crystal, symmetry, system, functional, remark, result, lab value
ordered Ga₀.₈In₀.₂As, No. 160, -, PBE+D3(BJ), -, theoretical band gap 0.00 eV, "Ga0.8In0.2As (alloy, F-43m): band gap = 1.13 eV (film, 300 K, direct, epitaxial single crystal on (100) GaAs, n = 1e17 to 1e18 cm-3, electroreflectance)"
ordered Al₀.₅Sc₀.₂₅In₀.₂₅N, No. 10, "uniaxially strained by +2.4% along [001], zero transverse strain", PBEsol, -, elastic strain energy 7.942 meV/atom; longitudinal stress in uniaxial tension (+) or compression (−) 10.55 GPa, -
TaMoSe₃Te, No. 156, -, SCAN, doubtful: it includes the strain energy of another functional's geometry, E_f -0.57 eV per atom, -
double perovskite Ba₂CoWO₆, -, "(001) biaxial strain, ε = -1.5%", PBEsol, -, density ρ 7.986 g/cm3; ⟨dNN⟩ 2.114 Å; shortest Ba–neighbor distance in the first coordination shell 2.795 Å; longest Ba bond length in the first coordination shell 2.842 Å; out-of-plane strain normal to (001) 1.902 %, -
Pt₃Pd, No. 65, -, revPBE, doubtful: it includes the strain energy of another functional's geometry, E_f 0.01 eV per atom, -
CsW₂P₂, No. 139, -, PBEsol, -, density ρ 8.385 g/cm3; ⟨dNN⟩ 2.709 Å; a 3.759 Å; c-axis lattice parameter 15.77 Å; mean bond length between the W site and its 4 nearest neighbours 2.511 Å, -
ordered Ga₀.₈Al₀.₂As₀.₂P₀.₂Sb₀.₆, No. 1, -, HSE06, doubtful: it includes the strain energy of another functional's geometry, ΔE relative to the P1 ordered structure (80% unlike pairs) 3.547 meV/atom, -
CeRhIn₅, No. 123, "(001) biaxial strain, ε = -3.6%", PBE, doubtful, density of states N(E) averaged over approximately EF ± 0.2 eV 0.968 states/eV per atom, -
Ge₅Si, No. 44, -, Tersoff (force field), without LO-TO splitting, highest Γ-point phonon frequency 427 cm^-1, -
PbO, -, "sheet, on the lattice of SnO", HSE06, -, theoretical band gap 4.10 eV, -
RhCo, No. 187, "(0001) biaxial strain, ε = +1%", LDA, doubtful, elastic strain energy 3.888 meV/atom; half-trace of the in-plane stress tensor (compression negative) 5.161 GPa, -
LaPt2Si, R-3m, on the lattice of LaNi2Si, SCAN, -, density of states N(E) averaged over approximately EF ± 0.2 eV 0.433 states/eV per atom; Fermi velocity averaged over the Fermi surface 6.778 10⁵ m/s, -
InScN2, P-4m2, -, PET-OMAD-S (machine-learned potential), -, Hill-averaged shear modulus GH 43.14 GPa; Hill Young's modulus EH 117.1 GPa; elastic constant C11 219.2 GPa; elastic constant C12 75.52 GPa; elastic constant C13 116.2 GPa; elastic constant C33 173.9 GPa, -
Sm₂AuAgSb₄, No. 115, -, PBEsol, not the ground state, density ρ 9.383 g/cm3; ⟨dNN⟩ 2.996 Å; a 4.400 Å; c-axis lattice parameter 9.987 Å; mean bond length between the Sm site and its 12 nearest neighbours 3.284 Å, -
ordered Cd₀.₂₅Zn₀.₇₅S, No. 8, under 12 GPa, MACE-MPA-0+D3(BJ) (machine-learned potential), -, cell volume per atom 18.4 Å^3/atom, -
ScNbNi2, Pm, -1.2% uniaxial strain along [100], PET-OMat-S (machine-learned potential), -, elastic strain energy 0.115 meV/atom; longitudinal stress in uniaxial tension (+) or compression (−) -0.335 GPa, -
ordered Cd₀.₅Mg₀.₅Pt₂, No. 174, -, optB88-vdW, -, density of states N(E) averaged over approximately EF ± 0.2 eV 0.460 states/eV per atom, -
ordered Cd₀.₂Hg₀.₈S₀.₂Se₀.₈, No. 44, -, PET-MAD-S 1.6 (machine-learned potential), without LO-TO splitting, highest Γ-point phonon frequency 235 cm^-1, -
ordered Zr₀.₇₅Hf₀.₂₅O₂, No. 25, uniaxial strain ∥ [001]: +1%, r2SCAN, -, cell volume per atom 11.3 Å^3/atom, -
Cs₂TaPAs, No. 71, -, PBEsol, doubtful: it relaxed to a cell whose proportions differ from the given one's by over 8%, density of states N(E) averaged over approximately EF ± 0.2 eV 1.333 states/eV per atom, -
Ni₃Sn₂Bi₂, No. 12, "(001) biaxial strain, ε = +1.5%", WC, -, theoretical band gap 0.00 eV, -
Zr₄C₃N, No. 221, -, PBEsol, -, E_f -1.23 eV per atom, -
InMnO3, P63cm, -, PBE+U, -, E_f -1.99 eV per atom, -
HfRhGe, No. 189, "(0001) biaxial strain, ε = +1%", PBEsol, -, cell volume per atom 16.2 Å^3/atom, -